Computed values

[RPBE//rev-vdW-DF2] CH2C(C)C(C)CHCHCC_ads on ruthenium (0001) (remark: the same calculation in rev-vdW-DF2 missed its lab check): formation energy (against CH4(g) and H2(g)) = 12.29 eV
[PBEsol + dilute-defect thermodynamics] Pt2Si (space group I4/mmm), 0.2 at.% excess Si (remark: the same calculation in r2SCAN missed its lab check on diffusion in compounds): effective activation energy at 300 °C of diffusion by the Pt vacancy, formation plus migration (in the basal plane) = 1.68 eV, effective activation energy at 300 °C of diffusion by the divacancy, formation plus migration (in the basal plane) = 4.43 eV, effective activation energy at 300 °C of diffusion by the Pt interstitial, formation plus migration (in the basal plane) = 4.45 eV, effective activation energy at 300 °C of diffusion by the Si interstitial, formation plus migration (in the basal plane) = 2.16 eV
[HSE06 ΔSCF on r²SCAN+rVV10 geometries] (101)-oriented α-cristobalite SiO2 with a single-silanol surface concentration of 4.9 × 10¹⁴ cm⁻², C atom (in C6H19HfN4; bonded to 2 H, N and C; one of 2 alike) of the adsorbed product of the step O-Hf(NEtMe)3* + N2H4 → O-Hf(NEtMe)2(NHNH2)* + HNEtMe (earlier: Hf(NEtMe)4 binds at O-H and loses NEtMe as HNEtMe), coverage 0.61 × 10¹⁴ cm⁻² (remark: its lab check passed, but had no case like this; the product may have lower forms): core-level C 1s binding energy (from the vacuum level of the adsorbate-free surface, calibrated to one measured line) = 290.79 eV
[RPBE] Σ83 (992)[1-10] symmetric tilt grain boundary in bcc W (remark: not checked against measurements): work of separation = 4.39 J/m²
[r²SCAN-D4//ωB97X-D3(BJ)] gas-phase dissociative electron attachment e⁻ + Ir(thd)(CO) → Ir(thd)⁻ + CO, thd: 2,2,6,6-tetramethyl-3,5-heptanedionato (remark: not checked against measurements; a ground state's spin is unsure): thermochemical threshold energy at 0 K = 2.66 eV
[CCSD(T)//ωB97X-D3(BJ)] gas-phase dissociative ionization e⁻ + Se(SMe)2 → Se(SMe)⁺ + SMe + 2 e⁻ (remark: not checked against measurements; spin-contaminated): thermochemical threshold energy at 0 K = 10.55 eV
[optB88-vdW//rev-vdW-DF2] SiClI2 adsorbed on Ni/Si-terminated NiSi(111) (remark: the same calculation in rev-vdW-DF2 missed its lab check): formation energy (against HCl(g), SiH4(g), HI(g) and H2(g)) = -3.77 eV
[ωB97X-D3(BJ)] gaseous TeH(SiH3), name: hydrido(silyl)tellurium: Te-H distance (center to ligand) = 1.650 Å, Te-Si distance = 2.469 Å, H-Te-Si angle = 92 degrees